First-principles data

[r2SCAN] hexagonal BaMo₃Se₃ (P6₃/m, #176): volume = 22.7 Å3/atom
[r2SCAN] tetragonal Ca₃Cu₄Ga₄ (I4̄2m, #121), Al incorporated on the Ga sublattice (AlGa), 1 in 12: a-axis length = 7.495 Å, length of lattice vector c = 7.448 Å, average distance from the dopant site to its 4 nearest neighbors = 2.463 Å, ΔV/V (per-atom volumes) = 0.203 %
[vdW-DF3-opt2] Hg3ZnSe2Te2 (Pm), neutral Zn vacancy, 32-atom cell, from the pure elements: formation energy = 1.54 eV
[HSE06] Cs2MnBr6, (111) film, about 12 Å thick (on the ordered crystal's own axes), with Rb for the outermost Cs: computed E_gap = 1.38 eV
[SevenNet-0 (machine-learned potential)] monoclinic ordered Mg₀.₄Cd₀.₆Se₀.₁S₀.₃Te₀.₆ (C2, #5): polycrystalline transverse sound velocity = 1.645 km/s, elastic Debye temperature θ_D = 174.4 K
[PBEsol+DMFT] tetragonal Ni₂AuCu (P4mm, #99), (110) surface plane, 3.8 Å film: highest long-lived on-site d-electron moment in the paramagnetic (PM) phase = 0.653 μB, instantaneous d-shell moment (maximum over sites) = 1.032 μB, effective mass enhancement = 4.785
[r2SCAN] tetragonal ZrTa₂Fe₃ (P4/mmm, #123), (110) surface plane, 8.6 Å film: near-Fermi-level density of states (DOS, window half-width ≈ 0.2 eV) = 0.943 states/eV per atom, spin polarization near E_F = 5.36 %, largest local magnetic moment (spin contribution) = 2.112 μB
[r2SCAN-L] SrCaCu2P2 (P-3m1), neutral Cu vacancy, 24-atom cell: near-Fermi-level density of states (DOS, window half-width ≈ 0.4 eV) = 0.173 states/eV per atom
[r2SCAN] tetragonal Rh₂AuIn (P4/mmm, #123), Ga incorporated on the Au sublattice (GaAu), 25% Ga: near-Fermi-level density of states (DOS, window half-width ≈ 0.4 eV) = 0.717 states/eV per atom
[PBEsol] tetragonal Cs₂ReFBr₅ (I4mm, #107) (remark: not the ground state): largest local magnetic moment (spin contribution) = 1.510 μB
[r2SCAN+D3(BJ)] hexagonal Sc₃CuZn₃Si₂ (P6̄2m, #189), (101̄0) surface plane, 22.1 Å film: computed E_gap = 0.00 eV
[r2SCAN] cubic Pd₂NiZn (Fm3̄m, #225), Au incorporated on the Pd sublattice (AuPd), 1 in 16: average distance from the dopant site to its 8 nearest neighbors = 2.621 Å
[PBEsol] PrCd₂, (101̄0) surface slab, about 9 Å thick, with Pb for the outermost Cd: near-Fermi-level density of states (DOS, window half-width ≈ 0.2 eV) = 2.251 states/eV per atom, spin polarization near E_F = 83.12 %, largest local magnetic moment (spin contribution) = 2.275 μB
[LDA] orthorhombic digallium pentatelluride (Ga₂Te₅) (Cmc2₁, #36), 2D sheet, 2 layers (remark: doubtful): EA = 4.03 eV
[HSE06] In5As2Sb3 (Imm2), (100) surface, 9.0 Å film: computed E_g^dir = 1.359 eV; vs measured: bulk InAs0.4Sb0.6 (alloy, F-43m): optical gap 0.1 eV (298 K, approximate composition of gap minimum; may be raised by Moss-Burstein shift, optical absorption)
[MACE-MPA-0 (machine-learned potential)] tetragonal Fe₅Pt₃Pd₂ (P4/mmm, #123): E_f = -0.16 eV/atom
[HSE06] hexagonal ZrVB₄ (P6/mmm, #191), Hf incorporated on the Zr sublattice (Hf_Zr), 1 in 4: near-Fermi-level density of states (DOS, window half-width ≈ 0.4 eV) = 0.261 states/eV per atom
[HSE03] Y2NiAs2 (P63/mmc), (11-20) surface, 6.1 Å film: VBM depth below vacuum = 3.99 eV
[r2SCAN+SOC] tetragonal Mg₄La₅Al (P4/mmm, #123), (110) surface plane, 10.9 Å film: E_vac − E_F = 3.12 eV
[EAM (force field)] tetragonal Fe₄Co₅ (I4/mmm, #139) (remark: without LO-TO splitting): top zone-centre optical mode = 293 cm⁻¹
[PBEsol] La2RuNi3Si4 (P-4m2), neutral Si-on-Ni antisite (4-fold site), 30-atom cell: near-Fermi-level density of states (DOS, window half-width ≈ 0.4 eV) = 0.525 states/eV per atom
[LDA] orthorhombic Ba₂CdAsBi (Cmc2₁, #36), (110) surface plane, 13.7 Å film: VBM depth below vacuum = 2.35 eV
[PBEsol] Zr2S3 (C2/m), (010) surface, 16.1 Å film: E_vac − E_F = 4.19 eV
[WC] hexagonal Mg₃Y₃Rh₂Zn (P6̄2m, #189), (101̄0) surface plane, 6.4 Å film (remark: doubtful: it includes the strain energy of another functional's geometry): surface energy per unit area = 1.41 J/m²